Computed values

According to r2SCAN+U, HgNi3XeO8 [R-3m] has a magnetization M of 0.00 μB per atom.

According to r2SCAN+rVV10, Nb5Se4 [I4/m] has a magnetization M of 0.00 μB per atom.

According to r²SCAN, AlSc4LiSe8 [F-43m] has a magnetization M of 0.00 μB per atom.

At the r2SCAN+rVV10 level, SnTiO4 [P-421m] shows a magnetization M of 0.00 μB per atom.

According to r²SCAN, Al3MnGe [I4/mmm] has a magnetization M of 0.00 μB per atom.

According to r²SCAN, Y4Rh7Ge6 [C2/m] has a magnetization M of 0.00 μB per atom.

According to r2SCAN+U, TiNi2O4 [Fd-3m] has a magnetization M of 0.57 μB per atom.

At the r²SCAN level, MnCoNaRbSe3 [C2/m] shows a magnetization M of 0.00 μB per atom.